Computed values

crystal & system & method & remark & In 3d XPS binding energy shift vs. the mean over In atoms in the defect-free film [eV] \\
\hline
amorphous InZnO_x (In/Zn = 2/1) & In atom (with a share of the trapped electrons; neighbours O at 2.12, 2.16, 2.24 and 2.26 Å; nearest metal In at 2.92 Å; 2.81 Å from the defect) at interstitial H (charge -1; as a hydroxyl; nearest metals Zn at 2.5 Å, Zn at 2.6 Å, Zn at 2.6 Å, In at 2.7 Å and In at 2.8 Å) & HSE06 ΔSCF on r²SCAN geometries & not checked against measurements; a learned potential made the glass; it may ionize in a larger cell; metals trap two of the electrons, and in HSE06 such forms are almost never as stable as charge +1; without the cell's charged background, about 0.2 eV higher per unit of positive charge & -0.29 \\